First-principles data

| Formula | Space group | Case | Theory | Remark | Result |
|---|---|---|---|---|---|
| ZnGeN2 | R3m | - | mBJ | - | calculated HOMO-LUMO gap 0.153 eV |
| Ti2Pt2SiGe | P-4m2 | neutral Pt-on-Ti antisite (site 1 of 2), 24-atom cell | DFT (LDA) | - | calculated HOMO-LUMO gap 0.000 eV |
| InGaAs2 | No. 8 | substitutional germanium impurity at the gallium site (Ge(Ga)) (site 2 of 2), Ge doping level: 25% | DFT (PBE) | - | calculated HOMO-LUMO gap 0.000 eV |
| Ga5As4Sb | No. 8 | neutral gallium vacancy (V(Ga)) (site 1 of 5), supercell of 30 atoms | PBEsol+D3 | doubtful: the moment doesn't fit the electron count, so bands are partly filled on this k-mesh | calculated HOMO-LUMO gap 0.000 eV |
| In4GaP3As2 | Cm | neutral P-on-As antisite (site 2 of 2), 30-atom cell | DFT (PBE) | - | calculated HOMO-LUMO gap 0.095 eV |
| chalcopyrite zinc germanium diarsenide | - | neutral arsenic-on-germanium antisite (As(Ge)), supercell of 32 atoms | DFT (PBEsol) | - | calculated HOMO-LUMO gap 0.000 eV |
| SnSiGe2 | Cm | neutral Si-on-Sn antisite (site 2 of 3), 36-atom cell | DFT (PBEsol) | - | calculated HOMO-LUMO gap 0.000 eV |
| Hf2TiVO8 | No. 6 | substitutional chlorine impurity at the oxygen site (Cl(O)) (site 3 of 8), 1 in every 16 substituted | hybrid DFT (HSE06) | - | calculated HOMO-LUMO gap 2.182 eV; total magnetization of the cell 3 μB; highest spin moment of any atom 1.310 μB |
| Sn3Si2 | No. 8 | neutral tin vacancy (V(Sn)) (site 3 of 6), supercell of 30 atoms | DFT (r2SCAN) | - | calculated HOMO-LUMO gap 0.000 eV |
| Mo4S3Se5 | P3m1 | As substituting for S (site 3 of 3), 1 in 9 | DFT (LDA) | - | calculated HOMO-LUMO gap 0.000 eV |
| Sn3S4Se2 | No. 164 | substitutional arsenic impurity at the selenium site (As(Se)), 1 in every 8 substituted | hybrid DFT (HSE06) | - | calculated HOMO-LUMO gap 0.000 eV; highest spin moment of any atom 0.234 μB |
| wurtzite indium mononitride | - | substitutional carbon impurity at the nitrogen site (C(N)), C doping level: 5.56% | DFT (PBEsol) | - | calculated HOMO-LUMO gap 0.000 eV |
| YSc2In2N5 | No. 71 | substitutional silicon impurity at the nitrogen site (Si(N)) (next to 2 In and 4 Sc), Si doping level: 20% | DFT (PBEsol) | - | calculated HOMO-LUMO gap 0.000 eV |
| LuScSi2O7 | No. 5 | substitutional nitrogen impurity at the oxygen site (N(O)) (site 4 of 4), 1 in every 21 substituted | PBEsol0 | - | calculated HOMO-LUMO gap 3.910 eV; total magnetization of the cell 1 μB; highest spin moment of any atom 0.537 μB |
| Ga3Al3PSb5 | P3m1 | neutral Ga vacancy (site 2 of 3), 36-atom cell | DFT (PBEsol) | - | calculated HOMO-LUMO gap 0.000 eV |
| CdHg3Te4 | No. 215 | - | PBEsol+D3(BJ) | - | calculated HOMO-LUMO gap 0.000 eV |
| MgZnGe2Sb4 | I-4 | - | DFT (PBEsol) | - | calculated HOMO-LUMO gap 0.000 eV |
| In2Al2SbAs3 | No. 160 | substitutional lead impurity at the aluminum site (Pb(Al)) (next to 1 As and 3 Sb), 1 in every 8 substituted | PBE+D3 | - | calculated HOMO-LUMO gap 0.000 eV |
| AuCu3OS | R3m | Br substituting for S, 1 in 4 | DFT (PBEsol) | - | calculated HOMO-LUMO gap 0.000 eV |
| TiSn2S2Se4 | P3m1 | Nb substituting for Sn (next to 6 S), 12.5% Nb | PBE+D3(BJ) | - | calculated HOMO-LUMO gap 0.000 eV |
| Sn3Se2Te | No. 164 | - | DFT (PBEsol) | - | calculated HOMO-LUMO gap 0.000 eV |
| ordered inverse spinel dizinc titanate | - | substitutional bismuth impurity at the titanium site (Bi(Ti)), 1 in every 4 substituted | WC | - | calculated HOMO-LUMO gap 0.000 eV |
| Ge2Si | No. 156 | substitutional indium impurity at the germanium site (In(Ge)) (site 6 of 8), In doping level: 12.5% | SCAN | - | calculated HOMO-LUMO gap 0.000 eV |
| Mo4S3Se4Te | No. 8 | neutral selenium vacancy (V(Se)) (site 4 of 4), supercell of 24 atoms | optB88-vdW | - | calculated HOMO-LUMO gap 0.000 eV |